1. Pb2ZnO2Br2 (C2/m, monoclinic): r2SCAN+rVV10 exfoliation energy 25.4 meV/Å², exfoliation energy 81 meV/atom, layer ionisation energy 5.95 eV
2. TiV2Se6 (C2/m): r2SCAN+rVV10 exfoliation energy 20.6 meV/Å², exfoliation energy 70 meV/atom, exfoliation energy from a better stacking 22.4 meV/Å², layer states at Fermi level 0.26 per eV per atom, layer work function 5.52 eV
3. Mn2Co4GaSi (R-3m), (10-11) surface, ending in Mn over Co and Si: r2SCAN work function 3.91 eV
4. CdI2-type hafnium disulfide, substitutional scandium impurity at the hafnium site, defect formation energy minimized over growth conditions: r2SCAN+rVV10 with HSE06 band edges formation energy with Fermi level at valence band top (charge +1) 1.83 eV, formation energy with Fermi level at valence band top (charge 0) 1.18 eV, formation energy with Fermi level at valence band top (charge -1) 1.21 eV
5. Ca4FeN4 (Ibca, orthorhombic), (011) slab, terminated by N over a half-occupied layer of N, Ca, Fe, Ca, Ca, 2 N, 2 Ca and N: r2SCAN moment within spheres of topmost atoms (Fe) 1.49 μB
6. Ca3SiO (Imma, orthorhombic), calcium vacancy, Wyckoff position 8g (0.25, 0.52, 0.25), chemical potential limit giving the lowest defect formation energy: r2SCAN with HSE06 band edges formation energy with Fermi level in mid gap 0.88 eV
7. AlNb0.9Ta0.1O4 (C2/m, monoclinic), random substitutional alloy: r2SCAN volume 11.8 Å³/atom
8. wurtzite GaN (P63mc), C on Ga's site next to S on N's site: HSE06 net spin moment (charge +2) 0 μB, net spin moment (charge +1) 1 μB
9. CsCrP2O7 (P2_1/c, monoclinic), (110) slab, terminated by O over CsO and Cs: r2SCAN+U surface energy 0.50 J/m2
10. tetragonal strontium magnesium molybdate, molybdenum vacancy: r2SCAN with HSE06 band edges (remark: further charges may be stable) transition level above valence band (-2/-6) 2.63 eV, transition level below conduction band (-2/-6) 0.91 eV
11. Y2Cu2O5 (Pnma, orthorhombic), (010) slab, terminated by Y over 2 O: r2SCAN surface energy 1.96 J/m2
12. triclinic La2W2O9, oxygen vacancy, most favourable growth environment for this defect, position 2i, (x, y, z) = (0.18, 0.53, 0.9): r2SCAN with HSE06 band edges (remark: further charges may be stable) formation energy with Fermi level in mid gap -1.00 eV